Computed values

Within B3PW91, a Ba-for-Cs substitution (site 1 of 2) in tetragonal Cs3ReO4 (I-42m, #121) (1 in 12) is found to have a calculated largest energy gap near the Fermi level of 1.829 eV, a calculated gap between the highest occupied and lowest unoccupied levels of 0.000 eV, a total magnetic moment per cell of 1 μ_B and a largest local spin magnetic moment μ_spin of 0.384 μ_B.

tetragonal Ag2WSe4 (I-42m, #121) was studied in rVV10, where its hole eff. mass (directional harmonic avg.) equals 0.745 m0, its GH equals 13.32 GPa, its E_VRH equals 33.89 GPa, its C11 equals 63.24 GPa and its C12 equals 13.37 GPa.

the tetragonal TiTa8 (100) surface (I4/mmm, #139) (4.9 Å film) was studied in GGA-PBEsol (remark: doubtful), where its density of states within about 0.2 eV of the Fermi energy equals 0.827 states/eV per atom.

tetragonal MgSc2Ir (P4/mmm, #123) was studied in PET-OMAD-S (machine-learned potential) (remark: doubtful: it relaxed to a cell whose proportions differ from the given one's by over 8%), where its C44 equals 58.51 GPa, its Poisson's ratio (Hill) equals 0.310, its vL (polycrystal) equals 3.938 km s⁻¹, its polycrystalline transverse sound velocity equals 2.068 km s⁻¹ and its Debye temperature ΘD from the average sound velocity equals 254.9 K.

Within r2SCAN+D3(BJ), hexagonal La6ZnBi2 (P-62m, #189) is found to have a density of states within about 0.2 eV of the Fermi energy of 1.330 states/eV per atom.

Within r²SCAN, the orthorhombic SrCa2Te3 (010) surface (Immm, #71) (9.6 Å film) is found to have a surface energy per unit area of 0.3 J m-2.

A (001)-oriented film of Fe3Co4 (about 10 Å thick ({100} on the underlying cubic axes), with Ni for the outermost Co) was studied in r²SCAN, where its density of states within about 0.2 eV of the Fermi energy equals 0.845 states/eV per atom, its spin polarisation of the electronic states near the Fermi level equals -68.97 % and its largest local spin magnetic moment μ_spin equals 3.116 μ_B.

Within r²SCAN, the monoclinic NaAuSe2 (010) surface (P21/c, #14) (12.5 Å film) is found to have a calculated minimum direct band gap of 0.264 eV.

Within GGA-PBEsol, monoclinic FePd4CoPt3 (Cm, #8) is found to have a mean Pt–neighbor distance (12 nearest neighbors) of 2.731 Å and a mean Co–neighbor distance (12 nearest neighbors) of 2.681 Å.

Within PBEsol+DMFT, LaCr2Si2C (P4/mmm) is found to have a calculated bandgap energy of 0.0 eV.

Cd substituting for Zn (site 1 of 4) in ZrTi3Zn8 (P3m1) (1 in 24) was studied in PBEsol+DMFT, where its maximum long-time d-shell magnetic moment in the paramagnetic phase equals 0.988 μ_B and its largest instantaneous d-shell magnetic moment equals 1.929 μ_B.

the monoclinic La2ScInO6 (010) surface (P21/c, #14) (8.5 Å film) was studied in GGA-PBEsol, where its CBM depth below vacuum equals 3.0 eV.

Within r²SCAN, Ag at a substitutional site (site 1 of 3) in open-framework silicon (Si24) (2.78% Ag) is found to have a cell length a of 3.803 Å, a b-axis lattice constant of 10.76 Å, a cell length c of 12.77 Å, a mean dopant-site bond length (CN = 4) of 2.488 Å and a volume change per atom of 0.469 %.

Within r²SCAN, BaSr4O5 (C2/m) (remark: doubtful) is found to have a me* of 0.53 m0.

A neutral Se-site vacancy (site 4 of 4) in triclinic Hf3ZrS2Se6 (P1, #1) (36-atom cell, from the pure elements) was studied in r2SCAN+D3(BJ)-ATM+SOC (remark: doubtful: it includes the strain energy of another functional's geometry), where its formation energy E_f equals 3.5 eV.

Within r2SCAN+D3(BJ)-ATM, the orthorhombic VWAsP (010) surface (Pmn21, #31) (5.7 Å film) is found to have a density of states within about 0.2 eV of the Fermi energy of 0.717 states/eV per atom.

Within M06-2X, a neutral O interstitial in trigonal Hf3TiS4Se4 (P-3m1, #164) (36-atom cell) is found to have a calculated largest energy gap near the Fermi level of 2.867 eV and a calculated gap between the highest occupied and lowest unoccupied levels of 2.867 eV.

A neutral Na vacancy (6-fold site) in Na2CaP2O7 (P-1) (48-atom cell) was studied in r²SCAN, where its total magnetic moment per cell equals 1 μ_B and its largest local spin magnetic moment μ_spin equals 0.114 μ_B.

A Ge-for-S substitution in chalcopyrite copper gallium sulfide (1 in 16) was studied in SevenNet-l3i5 (machine-learned potential), where its energy of substitution equals 1.9 eV.

Within GGA-PBEsol, the trigonal RhCu2Al3 (11-20) surface (P-3m1, #164) (8.4 Å film) (remark: doubtful) is found to have a density of states within about 0.2 eV of the Fermi energy of 0.358 states/eV per atom.

Within PET-OMat-S (machine-learned potential), monoclinic ordered Hf1.25Zr0.75S (Cm, #8) is found to have a GH of 61.12 GPa, an E_VRH of 157.4 GPa, a max. Γ phonon freq. (computed cell) of 315.9 cm-1, an enthalpy of mixing ΔH_mix from the P63/mmc end members Hf2S and Zr2S of 2.497 meV atom⁻¹, a Poisson's ratio (Hill) of 0.288 and a vL (polycrystal) of 4.761 km s⁻¹.

Neutral Yb on the Cd site in cubic YbCu4Cd (F-43m, #216) (24-atom cell) was studied in GGA-PBEsol (remark: doubtful: the average over energy may be far from the value at the Fermi level itself, and can even change the other way), where its density of states within about 0.4 eV of the Fermi energy equals 2.144 states/eV per atom.

Within GGA-PBEsol, BaCaPb (Pnma) is found to have an atomic volume of 37 Å3/atom.

the cubic Na2LiRhH6 (110) surface (Fm-3m, #225) (10.2 Å film) was studied in HSEsol, where its calculated minimum direct band gap equals 3.975 eV.